Computed values

formula & space group & system & functional & result \\
\hline
CaRhNiSi2 & I-4m2 & +1.2% uniaxial strain along [110] & SevenNet-l3i5 (machine-learned potential) & min. optical phonon freq. at Γ (imag. as negative) 135.4 cm⁻¹ \\
Mg$_3$Zn$_3$S$_4$Se$_2$ & No. 156 & - & DFT (r2SCAN) & min. optical phonon freq. at Γ (imag. as negative) 34.73 cm⁻¹; orientation-averaged phonon thermal conductivity at 300 K 11.71 W/(m K); κ$_{lat}$ ⊥ c at 300 K 14.52 W/(m K); mean phonon thermal conductivity κ$_{ph}$ at 300 K, excluding phonon-isotope scattering 12.25 W/(m K) \\
KHCl$_2$ & No. 166 & - & vdW-DF2 & min. optical phonon freq. at Γ (imag. as negative) 82.31 cm⁻¹ \\
ZrSiCSn & No. 156 & - & HISS & min. optical phonon freq. at Γ (imag. as negative) -25.42 cm⁻¹ \\